Calculated properties

| Formula | System | Method | Remark | Result |
|---|---|---|---|---|
| monoclinic zirconium oxide | Hf-Mg pair (Hf_Zr–Mg_Zr), charge -2 | DFT-r2SCAN | such values missed their lab check | initial-state O 1s ΔBE referenced to the defect-free host (1 atom, distance to defect center 1.4 Å, algebraic minimum over 2 nonequivalent sites at that distance) -0.80 eV; initial-state ΔEB(O 1s) w.r.t. perfect crystal (one atom at r = 1.4 Å from defect center, higher-valued of 2 site types at this r) -0.62 eV; O 1s initial-state CLS (binding-energy scale, perfect-crystal reference) of one atom at a distance of 2.4 Å from the defect centre -0.75 eV; O 1s initial-state CLS (binding-energy scale, perfect-crystal reference) of one atom at a distance of 2.5 Å from the defect centre -0.35 eV; initial-state O 1s ΔBE referenced to the defect-free host (1 atom, distance to defect center 2.9 Å, algebraic minimum over 2 nonequivalent sites at that distance) -0.73 eV; initial-state ΔEB(O 1s) w.r.t. perfect crystal (one atom at r = 2.9 Å from defect center, higher-valued of 2 site types at this r) -0.31 eV |
| pristine C54 TiSi₂(001) | C atom (in C3CoO3; bonded to O and Co, and to Si and Ti of the surface) of reacted Co(CO)3(NO) (split into C3CoO3 (on Si and Ti), N (on Si and Ti) and O (on Si and Ti)), coverage 0.64 per nm² | PBEsol ΔSCF on r2SCAN+rVV10 geometries | not checked against measurements; the thin slab distorts; the surface is metastable, as it has a lower form; other products may be lower | C 1s BE shift (adsorbate-free surface WF added, ref. C bound to O and Co in Co(CO)₃(NO) gas) -4.38 eV |